{"compound": "PdSiSe3", "space_group": "#12", "method": "r2SCAN + SOC", "remark": "The undoped crystal's own electrons and holes change the coefficient by 10 μV/K or more up to 10¹⁸ per cm³ at 900 K, and the second set's often at heavier doping and lower temperature too. Those values hang on the gap, and on giving electrons and holes the same relaxation time. r2SCAN usually makes a gap too narrow", "intrinsic S at T = 600 K along the principal axis with the smallest σ [μV/K]": 115, "intrinsic S at T = 900 K along the principal axis with the smallest σ [μV/K]": 130}
{"compound": "Ce3Au3Sb4", "space_group": "I-43d", "method": "r2SCAN+rVV10", "Au-site Vzz [×10²¹ V/m²]": -2.31, "asymmetry parameter η of the Au EFG tensor": 0.36, "absolute value of the nuclear quadrupole coupling constant of gold [MHz]": 30.6, "frequency of the uppermost Au NQR line [MHz]": 15.6}
{"compound": "La2Y2Ge2N", "space_group": "#139", "method": "DFT-r2SCAN", "calculated E_gap [eV]": 0.00}
{"compound": "Cu2BeSnS4", "space_group": "#121", "method": "GW (G0W0 from r2SCAN)", "calculated E_gap [eV]": 1.10}
{"compound": "Ca2CuAu3Ga4", "space_group": "#115", "method": "DFT-r2SCAN", "elastic stiffness C44 [GPa]": 14.7}
{"compound": "rhombohedral LaAlO3", "space_group": "R-3c", "system": "Ca on La's site next to F on O's site", "method": "DFT-HSE06", "transition level ε(+/0) measured from the VBM [eV]": 0.14, "transition level ε(+/0) measured down from the CBM [eV]": 5.32}
{"compound": "C30H40N2O2S4", "space_group": "#2", "method": "r2SCAN+rVV10 shifted to the HSE06 gap", "coefficient of direct absorption for 589 nm light [per μm]": 0.00}
{"compound": "La2NiPt4Ga3", "space_group": "P-4m2", "method": "DFT-r2SCAN", "modulus of rigidity [GPa]": 36.4, "Young's modulus E [GPa]": 100, "universal anisotropy index A^U": 0.11}
{"compound": "LuIr3B2", "space_group": "#191", "system": "193Ir Mössbauer spectrum", "method": "DFT-r2SCAN", "quadrupole splitting (QS) at the Ir site [mm/s]": 2.80, "Ir-site Vzz [×10²¹ V/m²]": 17.4, "asymmetry parameter η of the Ir EFG tensor": 0.50}
{"compound": "Gd2W3O12", "space_group": "Pbcn", "method": "DFT-r2SCAN", "single-axis rms displacement u_rms (Gd, 298 K) [Å]": 0.109, "single-axis rms displacement u_rms (W, 298 K) [Å]": 0.120, "single-axis rms displacement u_rms (O, 298 K) [Å]": 0.188}
{"compound": "Mn2Au6Zn", "space_group": "#136", "method": "r2SCAN + SOC", "magneto-crystalline anisotropy energy density K_MCA [MJ/m³]": 0.98, "magnetocrystalline anisotropy energy [meV per magnetic atom]": 0.45, "μ₀H_a [T]": 3.6, "hardness parameter κ": 1.61, "upper limit of the energy product [kJ/m³]": 94}
{"compound": "SrNbIr", "space_group": "#129", "system": "193Ir Mössbauer spectrum", "method": "DFT-r2SCAN", "quadrupole splitting (QS) at the Ir site [mm/s]": -2.11, "Ir-site Vzz [×10²¹ V/m²]": -13.7, "asymmetry parameter η of the Ir EFG tensor": 0.00}
{"compound": "Cs2S (dicesium sulfide)", "space_group": "#62", "system": "electrons", "method": "HSE06 + SOC", "300 K Seebeck coefficient when doped to 1e+18 carriers per cubic centimeter [μV/K]": -346, "300 K Seebeck coefficient when doped to 1e+19 carriers per cubic centimeter [μV/K]": -162, "300 K Seebeck coefficient when doped to 1e+20 carriers per cubic centimeter [μV/K]": -47}
{"compound": "HfFeAs", "space_group": "#62", "method": "DFT-r2SCAN", "Néel temperature TN [K]": 456, "slowest magnon speed [km s⁻¹]": 16}
{"compound": "TiMo2Se4S2", "space_group": "P3m1", "system": "holes", "method": "HSE06 + SOC", "peak thermoelectric power factor per relaxation time at 600 K for a thermopower magnitude of 100 μV/K or more [×10¹⁰ W/(m K² s)]": 10}
{"compound": "HgCdO2", "space_group": "C2/m", "method": "DFT-r2SCAN", "Hg-site Vzz [×10²¹ V/m²]": -76.3, "asymmetry parameter η of the Hg EFG tensor": 0.02, "absolute value of the nuclear quadrupole coupling constant of mercury [MHz]": 714, "frequency of the uppermost Hg NQR line [MHz]": 357}